DFT results

formula; case; method; remark; result
the reaction SiCl3OH* → SiCl3* + OH* on Si-terminated tetragonal WSi2(112) precovered with 12.9 O per nm²; 1.24 nm² cell; rev-vdW-DF2; "this method missed its lab check on clean surfaces' barriers; the surface itself rearranges; it may split as it lands; may include a further rebuilding of the surface; only an estimate, as no saddle converged"; activation energy from the adsorbed reactant 1.82 eV
reaction Al(CH3)(Cp)* → Al(Cp)* + CH3* on Al-terminated Ni2Al3(10-11); -; r²SCAN+rVV10//rev-vdW-DF2; "the same calculation in rev-vdW-DF2 missed its lab check; the barrier may be too low, as DFT didn't follow the whole path"; activation energy from the adsorbed reactant 0.44 eV
Co(PF3)4* fragmentation step giving Co(PF3)3* + PF3* on an Co(0001) slab; -; optB88-vdW//rev-vdW-DF2; the same calculation in rev-vdW-DF2 missed its lab check; activation energy from the adsorbed reactant 0.60 eV
dissociation of adsorbed CHCHCHCC into adsorbed CHCHCH and C2 on Al/Cu-terminated η2-CuAl(001) (axis setting b < c < a); -; r²SCAN+rVV10//rev-vdW-DF2; "the same calculation in rev-vdW-DF2 missed its lab check; the surface itself rearranges"; activation energy from the adsorbed reactant 0.93 eV
elementary step SiH3Cl* → SiH3* + Cl* on the Ni/Si-terminated NiSi(111) surface precovered by 1.9 acac nm⁻²; 1.54 nm² cell, acac: acetylacetonate; r²SCAN+rVV10//rev-vdW-DF2; "the same calculation in rev-vdW-DF2 missed its lab check on clean surfaces' barriers; getting through the layer probably has a higher barrier"; "activation energy from the adsorbed reactant 0.08 eV; reverse E_a relative to isolated adsorbed products 1.36 eV; E_TS − E(gas-phase reactant) -0.42 eV"
the reaction Rh(EtCp)(CO)2* → Rh(cyclo[C(CHCH3)CHCHCHCH])(CO)2* + H* on Rh(111) precovered with 10.2 O per nm²; 1.57 nm² cell; r²SCAN+rVV10//rev-vdW-DF2; "the same calculation in rev-vdW-DF2 missed its lab check on clean surfaces' barriers; the barrier may be far too high, as the path may not begin at the reactant's lowest pose; the slab's lower magnetic state isn't used"; "activation energy from the adsorbed reactant 1.42 eV; E_TS − E(gas-phase reactant) -1.75 eV; coverage-induced shift of the transition-state energy from its clean-surface value, both relative to the gas phase 1.65 eV"
the reaction Ti(CH3)2(Cp)* → Ti(CH3)(Cp)* + CH3* on Si/Ti-terminated C54-TiSi2(131) (axes a < b < c); -; rev-vdW-DF2; this method missed its lab check; activation energy from the adsorbed reactant 0.05 eV
reaction SiH2I2* → SiH2I* + I* on Si-terminated IrSi(011) (axes b < a < c) precovered with 4.4 PF3 per nm²; surface cell area 1.57 nm²; rev-vdW-DF2; this method missed its lab check on clean surfaces' barriers; "activation energy from the adsorbed reactant 1.24 eV; E_TS − E(gas-phase reactant) 0.88 eV"
Ti(HBr)NBr* fragmentation step giving TiNBr* + HBr* on a TiN(100) slab with an N/Ti mixed termination; -; RPBE//rev-vdW-DF2; "freeing the products takes more than this barrier; a reactant or product has no intact minimum"; activation energy from the adsorbed reactant 0.20 eV
HCOOH* → HCO* + OH* on Mo(321) precovered with 5.4 I atoms/nm²; surface cell area 1.11 nm²; optB88-vdW//rev-vdW-DF2; "the same calculation in rev-vdW-DF2 missed its lab check on clean surfaces' barriers; the layer rearranges into a higher form than its reference, and a lower one may exist"; "activation energy from the adsorbed reactant 0.35 eV; reverse E_a relative to isolated adsorbed products 1.89 eV; coverage-induced shift of the transition-state energy from its clean-surface value, both relative to the gas phase 1.40 eV"
CH3CH2I* → CH2CH2I* + H* on Ru(0001) at a p-cymene precoverage of 0.6 nm⁻²; 1.59 nm² cell, cymene: p-cymene; RPBE//rev-vdW-DF2; "the saddle is mainly another motion than the bond's breaking; a reactant or product has no intact minimum; further bonds break past the saddle"; activation energy from the adsorbed reactant 0.20 eV
the reaction CH2CHCHCH* → CHCHCHCH* + H* on Hf/N-terminated HfN(100); -; rev-vdW-DF2; this method missed its lab check; activation energy from the adsorbed reactant 1.03 eV
reaction TiF4* → TiF3* + F* on Al-terminated γ-TiAl(110) precovered with 3.7 CH3CH(CH2)CH3 per nm²; surface cell area 1.37 nm²; rev-vdW-DF2; "this method missed its lab check on clean surfaces' barriers; the surface itself rearranges; may include a further rebuilding of the surface"; "activation energy from the adsorbed reactant 0.84 eV; coverage-induced shift of the transition-state energy from its clean-surface value, both relative to the gas phase 0.49 eV"
reaction Ir(EtCp)(chd)* → Ir(chd)* + (EtCp)* on Ir(211) precovered with 7.7 O per nm²; 1.82 nm² cell, chd: 1,3-cyclohexadiene; rev-vdW-DF2; "this method missed its lab check on clean surfaces' barriers; an adsorbate's ring lies on the surface, and has nearly left its metal; the barrier may be too high, as the path starts above the reactants' lowest state"; activation energy from the adsorbed reactant 0.54 eV
reaction Ru(C6H6)(chd)* → Ru(cyclo[CCHCHCHCHCH])(chd)* + H* on Al-terminated RuAl(100) precovered with 1.9 CH3CH(CH2)CH3 per nm²; 1.61 nm² cell, chd: 1,3-cyclohexadiene; RPBE//rev-vdW-DF2; "the barrier may be too low, as DFT didn't follow the whole path; the reactant is unbound in this method, so this means little"; activation energy from the adsorbed reactant 0.85 eV
the reaction SiH2I2* → SiH2I* + I* on Si-terminated CoSi2(111) precovered with 6.3 I per nm²; 1.12 nm² cell; r²SCAN+rVV10//rev-vdW-DF2; "the same calculation in rev-vdW-DF2 missed its lab check on clean surfaces' barriers; the layer has a lower arrangement that the search missed; a lower path may have been missed"; "activation energy from the adsorbed reactant 1.21 eV; E_TS − E(gas-phase reactant) 0.55 eV"
SiCl3F* → SiCl3* + F* on Si/Ti-terminated Ti5Si3(0001); -; optB88-vdW//rev-vdW-DF2; "the same calculation in rev-vdW-DF2 missed its lab check; the program warned about an electronic state; the barrier may be too low, as DFT didn't follow the whole path"; "activation energy from the adsorbed reactant 0.35 eV; E_TS − E(gas-phase reactant) -2.02 eV"
*CH2N → *CH2 + *N over Pt(111); -; optB88-vdW//rev-vdW-DF2; the same calculation in rev-vdW-DF2 missed its lab check; activation energy from the adsorbed reactant 1.76 eV
reaction Ni(CH2CHCH2)(Cp)* → Ni(cyclo[CCHCHCHCH])(CH2CHCH2)* + H* on Al/Ni-terminated NiAl(110) precovered with 2.1 CH3CH(CH2)CH3 per nm²; surface cell area 0.94 nm²; RPBE//rev-vdW-DF2; the reactant is unbound in this method, so this means little; activation energy from the adsorbed reactant 1.46 eV
surface reaction AlH(CH3)* → AlH* + CH3* on θ-phase CuAl2(101) (Al/Cu termination); -; RPBE//rev-vdW-DF2; -; activation energy from the adsorbed reactant 0.94 eV
elementary step SiHCl3* → SiCl3* + H* on the Si-terminated (10-12) surface of TaSi2 at a preadsorbed Si coverage of 11.8 nm⁻²; surface cell area 1.53 nm²; optB88-vdW//rev-vdW-DF2; the same calculation in rev-vdW-DF2 missed its lab check on clean surfaces' barriers; "activation energy from the adsorbed reactant 0.80 eV; E_TS − E(gas-phase reactant) 0.20 eV"
SiH2I2* → SiHI2* + H* on I-precovered, Si-terminated tetragonal MoSi2(112) (5.6 I/nm²); surface cell area 1.24 nm²; optB88-vdW//rev-vdW-DF2; "the same calculation in rev-vdW-DF2 missed its lab check on clean surfaces' barriers; the surface itself rearranges; the barrier may be far too high, as the path may not begin at the reactant's lowest pose; the layer rearranges into a higher form than its reference, and a lower one may exist; the search may have missed a lower arrangement of the layer"; activation energy from the adsorbed reactant 1.60 eV
SiH4* → SiH3* + H* over Si-terminated Mo3Si(110) in the presence of 3.7 PF3 per nm²; surface cell area 1.35 nm²; optB88-vdW//rev-vdW-DF2; "the same calculation in rev-vdW-DF2 missed its lab check on clean surfaces' barriers; the layer rearranges into a higher form than its reference, and a lower one may exist"; "activation energy from the adsorbed reactant 0.21 eV; reverse E_a relative to isolated adsorbed products 0.01 eV; E_TS − E(gas-phase reactant) -0.70 eV; coverage-induced shift of the transition-state energy from its clean-surface value, both relative to the gas phase 0.34 eV"
the reaction TaH3(NH3)Cp2* → TaH3Cp2* + NH3* on N-terminated ε-TaN(10-11); -; RPBE//rev-vdW-DF2; an adsorbate's ring lies on the surface, and has nearly left its metal; activation energy from the adsorbed reactant 0.60 eV